DFT results

Formula & Symmetry & Case & Functional & Remark & Result \\
\hline
MnFe2B4 & Immm & double counting: fixed, bands: pbesol, kelvin: 600 & PBEsol+DMFT at 600 K with a fixed double counting & - & magnetic-ion share of the DMFT DOS at the gap edge where that share is smaller (0 if gapless or if a wide band sets the gap) 0.00 % \\
Gd$_2$O$_7$Si$_2$ & P2$_1$/c, monoclinic & - & r²SCAN & - & enthalpy of formation -3.4 eV atom⁻¹ \\
Co$_3$Si$_5$ & I4/m, tetragonal & - & r²SCAN & - & theoretical bandgap 0.0 eV \\
Mg$_4$O$_7$V$_3$ & R$\bar{3}$, rhombohedral & - & r2SCANh & - & maximum local moment m$_{max}$ 2.18 μ_B; saturation magnetization 0.00 T; energy gain of the FM state over the most stable alternative spin configuration -255 meV per magnetic atom \\
AsFe$_3$O$_6$ & R3, rhombohedral & - & r2SCAN+U & - & calculated density 4.15 g/cc \\
AsSc$_3$Se$_6$ & C222$_1$, orthorhombic & - & r2SCAN+rVV10 & - & calculated density 4.64 g/cc; energy above the lowest-energy combination of other phases 6 meV atom⁻¹; cohesive energy 4.70 eV atom⁻¹ \\
GeTi$_6$ & R$\bar{3}$m, rhombohedral & - & r²SCAN & - & enthalpy of formation -0.1 eV atom⁻¹ \\
Be$_2$C$_4$Mo$_2$Zr & R$\bar{3}$m, rhombohedral & - & r²SCAN & - & net magnetization 0.0 μB per atom \\
SbAsTe2Se & Pnma & - & r2SCAN+rVV10 & - & net magnetization 0.0 μB per atom \\
BiF$_6$Mn & P2$_1$/m, monoclinic & - & r2SCAN+U+rVV10 & the magnetic order is undecided & maximum local moment m$_{max}$ 3.25 μ_B; saturation magnetization 0.45 T; energy gain of the FM state over the most stable alternative spin configuration 0.0 meV per magnetic atom \\
Cr$_3$Pd & Cmmm, orthorhombic & - & r²SCAN & - & maximum local moment m$_{max}$ 3.04 μ_B; saturation magnetization 0.00 T; modulus of the electron spin polarization P(E$_F$) 0.00 % \\
TaTe$_5$Y$_2$ & P312, trigonal & - & r2SCAN+rVV10 & the magnetic order is undecided & maximum local moment m$_{max}$ 0.37 μ_B; saturation magnetization 0.00 T; energy gain of the FM state over the most stable alternative spin configuration -3 meV per magnetic atom \\